First-principles data

CuAl2 [I4/mcm, No. 140], freestanding (100) thin film (t = 1.1 nm), 11-layer slab, Al-terminated on both sides, outermost Al–Al interlayer spacing 1.09 Å before relaxation, ordered O adlayer on the top surface at 3.5 atoms/nm², transport along [001] at 300 K, projected onto atomic spheres
functional: DFT (r2SCAN)
remark: partly reconstructed from the ideal cut
share of the ballistic conductance (layer 6 from the top, Cu): 15.4 %
share of the ballistic conductance (layer 7 from the top, Al): 7.3 %
share of the ballistic conductance (layer 8 from the top, Al): 5.8 %
share of the ballistic conductance (layer 9 from the top, Cu): 17.6 %
share of the ballistic conductance (layer 10 from the top, Al): 7.1 %
share of the ballistic conductance (layer 11 from the top, Al): 6.3 %

corundum (Al2O3), magnesium at the aluminum position complexed with yttrium at the aluminum position (Mg_Al–Y_Al), charge +2, spin 3/2, about C1 symmetry, nucleus: O with 2 Al at 1.91 to 1.92 Å, 1 Mg at 2.00 Å, 1 Y at 2.12 Å and 1 O at 2.18 Å, 2.62 Å from the atom with the most spin
functional: hybrid DFT (HSE06)
net p spin on the atom (in its PAW sphere): 0.259 electrons

HfZrO4 [Pc, No. 7], sulfur at the oxygen position (S_O), polar orthorhombic phase, Hf and Zr in alternate (001) planes, charge +1, spin 1/2, on the O site with 2 Hf and 1 Zr at a mean 2.11 Å, about C1 symmetry, nucleus: O with 2 Hf at 2.05 to 2.26 Å and 1 Zr at 2.17 Å, 2.74 Å from the atom with the most spin
functional: r²SCAN on HSE06 geometries
remark: this charge is never the stable one
quadrupole coupling eQVzz/h of ¹⁷O: 1.94 MHz
net spin on the atom (in its Voronoi cell): 0.117 electrons

interstitially incorporated Ir in amorphous ZrO2, charge state q = +1, lowest-energy site per supercell, averaged over supercells
functional: DFT (r2SCAN)
remark: this method missed its lab check; a learned potential made the glass
distance from Ir to its nearest atom: 1.99 Å